DFT results

crystal  space group  case  theory  remark  ΔE_sub [eV]
LuSBr  Pmmn  As substituting for S, 1 in 8  r2SCAN+D3(BJ)-ATM  doubtful: it includes the strain energy of another functional's geometry  3.6